Simulation summary

Formula & Space group & Method & Remark & Result \\
\hline
monoclinic lanthanum niobium selenide LaNbSe$_4$ & No. 15 & SevenNet-0 (machine-learned potential) & without LO-TO splitting & highest optical phonon frequency at Γ 262 cm-1 \\
rhombohedral CdGeN$_2$ & No. 166 & DFT (PBEsol) & - & cell volume per atom 11.0 Å³/atom \\